As₈RuS₇Si₈(011̄) surface (P1, triclinic) by r2SCAN+rVV10 → surface energy 0.3 J/m²